Computed values

## Cs1 Rb1 S2 Sn1 Te1 (C2/m), T/K = 300
r²SCAN+rVV10 results
lattice thermal conductivity (a): 0.46 W/(m K)
lattice thermal conductivity (b): 0.65 W/(m K)
lattice thermal conductivity (c): 0.41 W/(m K)